Computed values

With transition-state theory on HSE06-D3(BJ)//r2SCAN+rVV10, we obtain for RuO4 adsorbed on a full inhibitor layer of 1,3-dimethylimidazol-2-ylidene (bound by IMe + H* → C5H9N2*; 0.7 per nm²) on methyl-functionalized amorphous SiO2 (model of SiOCH) with 2.8 Si-CH3/nm² and 1.4 OH/nm² (lateral cell area: 1.45 nm²) (remark: not checked against measurements; one patch of a glass that a learned potential made; the slab may have a lower form; with estimated vibrations) an Arrhenius activation energy for molecular desorption (250 °C) of 0.37 eV, a common logarithm of k_des in s⁻¹ for the molecularly adsorbed species leaving intact at 150 °C of 11.0, a common logarithm of k_des in s⁻¹ for the molecularly adsorbed species leaving intact at 250 °C of 11.9 and a common logarithm of k_des in s⁻¹ for the molecularly adsorbed species leaving intact at 350 °C of 12.4.